{"compound": "coherent rutile TiO2/HfO2 multilayer with periodic (001) stacking", "system": "period of 5 + 1 cation planes, zero-stress cell, C2/m symmetry, axes of the ideal rutile cell with a ≤ b, single domain, constant strain, T = 0 K", "method": "DFT-PBEsol", "remark": "the same calculation in r2SCAN+rVV10 missed its lab check; the rutile cell can't hold a distortion that may lower it; undoped rutile TiO2 comes out much too soft", "relative permittivity perpendicular to the layers, evaluated between ±1 MV/cm": 283, "field-induced out-of-plane polarization at 1 MV/cm [μC/cm2]": 25.00, "energy-storage density W at E = 1 MV/cm (E ⊥ layers) [J/cm³]": 8.86}
{"compound": "pseudomorphic Al monolayer on Cu(111)", "method": "RPBE", "remark": "the added element's arrangement is assumed", "vacuum work function [eV]": 3.93}
{"compound": "non-crystalline In–Ga–Zn oxide with [In]:[Ga]:[Zn] = 1:2:1", "system": "O atom (of a hydroxyl; neighbours Ga at 2.05 Å (which has 5 O), Ga at 2.20 Å (4 O), In at 2.40 Å (7 O); H at 0.984 Å; 0.98 Å from the defect) at interstitial H (charge -1; as a hydroxyl; nearest metals Ga at 2.5 Å, Ga at 2.6 Å, Ga at 2.6 Å, Ga at 2.6 Å and In at 2.6 Å)", "method": "HSE06 ΔSCF on r2SCAN geometries", "remark": "a learned potential made the glass; metals trap two of the electrons, and in HSE06 such forms are almost never as stable as charge +1; without the cell's charged background, about 0.2 eV higher per unit of positive charge", "O 1s XPS binding energy shift vs. the mean over O atoms in the defect-free film [eV]": 0.17}
{"compound": "monoclinic HfO2", "system": "Hf-site Mo, charge -3, spin 1/2, about C1 symmetry, nucleus: O with 2 Hf at 1.95 to 1.99 Å and 1 Mo at 2.04 Å, 2.04 Å from the atom with the most spin", "method": "DD-PBE0 on HSE06 geometries", "remark": "this charge is never the stable one", "Fermi contact hyperfine coupling a_iso of ¹⁷O [MHz]": -2.65, "b(¹⁷O) in A∥ = a + 2b [MHz]": -8.08, "¹⁷O quadrupolar coupling constant C_Q [MHz]": -2.35, "site spin magnetisation (Voronoi-cell integration) [electrons]": 0.050}
{"compound": "bare Mo(110)", "system": "Mo atom (in C10H24MoN3; bonded to 3 N, and to 2 Mo of the surface) of reacted Mo(NtBu)2(NMe2)2 (split into C10H24MoN3 (on Mo) and C2H6N (on Mo)), coverage 0.65 per nm²", "method": "PBEsol ΔSCF on r2SCAN+rVV10 geometries", "remark": "not checked against measurements; other products may be lower; less sure for a transition metal in a compound", "core-level Mo 3d5/2 binding-energy shift (relative to Mo bonded to 4 N in gaseous Mo(NtBu)2(NMe2)2, after adding the adsorbate-free surface's work function) [eV]": -1.85}
{"compound": "R3m phase of InGaZnO4 with titanium impurities occupying 6.25% of the gallium lattice sites (7.7×10²⁰ per cm³)", "system": "Ga and Zn ordered into separate layers, periodic impurities in the neutral charge state, lattice vectors from r2SCAN before doping, SOC off", "method": "DFT-r2SCAN", "remark": "not checked against measurements", "M_rms·V_cell for dopant scattering of electrons (q = 0.60 Å⁻¹, states 1.09 eV from E_c) [eV Å³]": 69}
{"compound": "RuAl", "space_group": "Pm-3m, #221", "system": "pure shear stress on the (112) plane in the [-1-11] direction", "method": "DFT-r2SCAN", "stored elastic energy under 1.4% shear deformation [meV atom⁻¹]": 0.8, "stored elastic energy under 3.5% shear deformation [meV atom⁻¹]": 5.1, "stored elastic energy under 7% shear deformation [meV atom⁻¹]": 20.2, "stored elastic energy under 10.5% shear deformation [meV atom⁻¹]": 44.6, "stored elastic energy under 14% shear deformation [meV atom⁻¹]": 77.7, "stored elastic energy under 17.5% shear deformation [meV atom⁻¹]": 118.2}
{"compound": "P substituting for Al at the coincidence interface of RuAl(110) with Ti-terminated TiN(111)", "system": "most stable site, one solute atom per 1.64 nm², matched at 13:21 surface cells, rotated by 11.3°, TiN strained by 1.7% and -1.2%", "method": "DFT-r2SCAN", "remark": "an idealized interface, with no sites tried inside the TiN", "nearest Ru neighbor distance of the P solute [angstrom]": 2.31, "nearest Ti neighbor distance of the P solute [angstrom]": 2.50, "nearest Al neighbor distance of the P solute [angstrom]": 2.86, "Bader charge of solute P [e]": -0.54, "P solute Voronoi volume [Å³]": 12.3}
{"compound": "gaseous C6H6", "system": "name: benzene", "method": "ωB97M-V//ωB97X-D3(BJ)", "ΔE for cation relaxation from the neutral equilibrium structure [eV]": -0.16}
{"compound": "c-Si", "system": "substitutional B neighboring interstitial Co, charge 0, spin 1, about C3v symmetry, nucleus: B with 4 Si at 2.09 to 2.15 Å and 1 Co at 2.17 Å, part of the defect, 2.17 Å from the atom with the most spin", "method": "r2SCAN on HSE06 geometries", "¹¹B quadrupolar coupling constant C_Q [MHz]": -0.52, "site spin magnetisation (Voronoi-cell integration) [electrons]": 0.085}
{"compound": "beta-Si3N4", "space_group": "P6_3/m, #176", "system": "Si-site Ti, with 1 × 10²⁰ cm⁻³ of charge-neutral defects", "method": "PBEsol (partly with r2SCAN force constants) + T-matrix and Boltzmann transport", "remark": "the same calculation in r2SCAN missed its lab check; this method makes the pure crystal's conductivity far too high", "in-plane (⊥ c) lattice thermal conductivity at 300 K [W/(m K)]": 67.6, "κ_L ∥ c at 300 K [W/(m K)]": 130}
{"compound": "isolated slab with 6 metal-atom layers built from bulk ferroelectric Pca21 ZrO2 in the (001) orientation", "system": "P ∥ c, 1×2 supercell of area 53 Å², 2 OH⁻/H⁺ adsorbate pairs on the +/− polar faces, 2 Al on Zr sites plus 1 V_O, dopants in the first cation layer at the − face", "method": "LDA on r2SCAN+rVV10 geometries", "remark": "the same calculation in r2SCAN+rVV10 missed its lab check; includes a lasting rearrangement of the host; the doped film is only metastable with the dopants in the middle", "ΔE_seg vs. mid-slab site (< 0 if segregation is favored) [eV per Al]": -1.030}
{"compound": "a-SiO2 (4.1 OH/nm²)", "system": "reaction O-H* + Hf(MeCp)2Me(OMe) → O-Hf(MeCp)2(OMe)* + CH4 (Hf(MeCp)2Me(OMe) = methoxo(methyl)bis(methylcyclopentadienyl)hafnium) at a full inhibitor layer of butylphosphonic acid (bound by BuPO3H2 + OH* → PC4H10O3* + H2O; 3.4 per nm²), less one molecule per cell,, supercell area of 1.45 nm²", "method": "r2SCAN+rVV10", "remark": "a spectator ligand has slipped on or left its metal; one patch of a glass that a learned potential made; the slab has a lower form", "Bader net atomic charge of the reacting O at the saddle point [e]": -1.52, "Bader net atomic charge of the reacting H at the saddle point [e]": 0.47, "Bader net atomic charge of the reacting Hf at the saddle point [e]": 2.40, "Bader net atomic charge of the reacting C at the saddle point [e]": -0.42}
{"compound": "Ru(0001), with a quarter layer of O in hcp hollows (2×2)", "system": "F atom (bonded to Ru of the surface; one of 2 alike) of reacted SF6 (split into F3S (with no bond to the surface) and 3 × F (on Ru)), coverage 0.99 per nm²", "method": "PBEsol ΔSCF on r2SCAN+rVV10 geometries", "remark": "not checked against measurements; other products may be lower", "chemical shift of the fluorine 1s binding energy relative to fluorine bonded to sulfur in SF6 vapour, corrected by adding the work function of the adsorbate-free surface [eV]": -6.38}
{"compound": "pair of neutral C and Kr atoms in vacuum", "system": "lowest-energy state found, separate α and β spatial orbitals", "method": "scalar-relativistic r2SCAN", "expectation value of the total spin-squared operator S² at r = 0.9 Å": 2.01, "expectation value of the total spin-squared operator S² at r = 1 Å": 2.01, "expectation value of the total spin-squared operator S² at r = 1.1 Å": 2.01, "expectation value of the total spin-squared operator S² at r = 1.2 Å": 2.01, "expectation value of the total spin-squared operator S² at r = 1.3 Å": 2.01, "expectation value of the total spin-squared operator S² at r = 1.4 Å": 2.02}
{"compound": "m-Hf0.5Zr0.5O2 (-111) slab in vacuum (P21/c, 6 cation layers)", "system": "Hf and Zr in alternate planes, bare, doped with 2 N for O and 1 O vacancy per 44 Å² cell, dopants in the outermost cation layer", "method": "r2SCAN+rVV10", "remark": "this method missed its lab check", "segregation energy E_seg relative to the slab center (negative = favorable) [eV per N]": -0.519}
{"compound": "the gas-phase dissociation GeH2F⁺ → GeHF + H⁺", "method": "ωB97M-V//ωB97X-D3(BJ)", "remark": "not checked against measurements", "dissociation energy D_0 [eV]": 7.01}
{"compound": "pair of substitutional O atoms on adjacent top and bottom S sites in freestanding monolayer 2H-MoS2", "method": "r2SCAN+rVV10", "remark": "a lower bound, as the guest's own compounds aren't counted; not checked against measurements", "formation energy at q = 0 under molybdenum-rich conditions with O2 gas as the oxygen source [eV]": -5.61, "formation energy at q = 0 under sulfur-rich conditions with O2 gas as the oxygen source [eV]": -2.84}
{"compound": "AlMe3 adsorbed on InP(100)-(2×2), ending in P dimers with one H each", "system": "coverage 0.72 per nm², reacted: split into AlC2H6 (on P) and CH3 (on P), 1 Al-C bond opened", "method": "r2SCAN+rVV10", "remark": "not checked against measurements; counts from the monomer, though the vapour can be largely dimers; other products may be lower", "adsorption energy of the reacted state relative to the gas-phase molecule (negative if exothermic) [eV]": -2.12}
{"compound": "4H-SiC", "space_group": "P6_3mc, #186", "system": "Si-site Y, polytype 4H, quasicubic (k) Si lattice site, defect charge 0, total spin 1/2, point group ≈ Cs", "method": "DFT-HSE06", "integrated spin density summed over all C sites [electrons]": 0.89, "integrated spin density summed over all Si sites [electrons]": 0.03, "integrated spin density summed over all Y sites [electrons]": 0.09}
{"compound": "gas-phase dissociative electron attachment e⁻ + ZnEt(NHMe) → ZnEt + NHMe⁻", "method": "r2SCAN-D4//ωB97X-D3(BJ)", "remark": "not checked against measurements", "thermodynamic threshold (T = 0 K) [eV]": 2.71}
{"compound": "low-density a-InGaZnO4 model with ρ = 5.24 g·cm⁻³", "system": "O atom (bonded to 1 In, 1 Ga and 1 Zn at 1.83 to 2.16 Å), pristine structure from quench run 6", "method": "DFT-r2SCAN", "remark": "such values missed their lab check; a learned potential made the glass", "¹⁷O quadrupole coupling C_Q (eQV_zz/h) [MHz]": 5.05, "EFG asymmetry parameter η": 0.46}
{"compound": "fluorinated hexagonal La2O3(0001), with 15.0 F per nm²", "system": "surface O atom (bonded to 4 La; 2.3 Å below the surface's top heavy atom)", "method": "HSE06 ΔSCF on r2SCAN+rVV10 geometries", "remark": "its lab check passed, but had no case like this; one of several forms of this termination; the surface is metastable, as it has a lower form; the substrate's O line converged slowly; a little less sure, as it converged slowly", "O 1s core-level shift with respect to the substrate line [eV]": 0.19}
{"compound": "vacuum-separated ZrO2 (112) slab containing 8 cation planes and constructed from the tetragonal structure (space group P42/nmc)", "system": "1 adsorbed HCl per face per 37 Å² surface unit cell, indices based on a 3.6 × 3.6 × 5.2 Å unit cell", "method": "r2SCAN+rVV10", "remark": "not checked against measurements; it may have no barrier to the lower form; sensitive to the arrangement of H; only metastable", "mean bond length of Cl bound to 1 cation (at the face with the higher vacuum level) [Å]": 2.41, "mean Bader charge of Cl bound to 1 cation (at the face with the higher vacuum level) [e]": -0.66, "mean bond distance from O to its 3 nearest-neighbor cations at the surface where the vacuum level is higher [angstrom]": 2.10, "mean QTAIM charge of O coordinated by 3 cations at the surface with the higher vacuum level [e]": -1.30, "mean bond distance of OH attached to 1 cation on the side with the higher vacuum level [angstrom]": 1.92, "average partial charge (Bader) on OH attached to 1 cation on the face where the vacuum level is higher [e]": -0.62}